Computed values

BeO2Zn (#122), temperature: 300, bands: hse06, carriers: electrons, doping: 19 by strained cells' levels (r²SCAN, without spin-orbit coupling) => conduction-band deformation potential 4.6 eV
MgZnTe2 (I-42d), temperature: 900, bands: hse06, carriers: electrons, doping: 19 by strained cells' levels (r²SCAN, without spin-orbit coupling) => conduction-band deformation potential 5.5 eV
YScSe3 (Cmcm) by strained cells' levels (r²SCAN, without spin-orbit coupling) => conduction-band deformation potential 2.9 eV
antifluorite Be2C by strained cells' levels (r²SCAN, without spin-orbit coupling) => conduction-band deformation potential 6.4 eV
Cd5S4Te (#82), temperature: 600, bands: hse06, carriers: electrons, doping: 19 by strained cells' levels (r²SCAN, without spin-orbit coupling) => conduction-band deformation potential 4.2 eV
BaPo (Fm-3m) by strained cells' levels (r²SCAN, without spin-orbit coupling) => conduction-band deformation potential 3.2 eV
BiGaS3 (#11) by strained cells' levels (r²SCAN, without spin-orbit coupling) => conduction-band deformation potential 2.8 eV
stannite-type CuGaSe4Zn2 by strained cells' levels (r²SCAN, without spin-orbit coupling) => conduction-band deformation potential 6.5 eV
Cu2HgSiTe3S (Cm) by strained cells' levels (r²SCAN, without spin-orbit coupling) => conduction-band deformation potential 3.4 eV
AgCd2AlSe4 (I-42m) by strained cells' levels (r²SCAN, without spin-orbit coupling) => conduction-band deformation potential 4.6 eV
GaS2 (#2) by strained cells' levels (r²SCAN, without spin-orbit coupling) => conduction-band deformation potential 3.9 eV
AgCd2AlTe4 (I-42m) by strained cells' levels (r²SCAN, without spin-orbit coupling) => conduction-band deformation potential 6.0 eV